We ran r2SCAN on CaYON in P4/mmm and found that its splitting of the top two valence bands is 0.00 eV.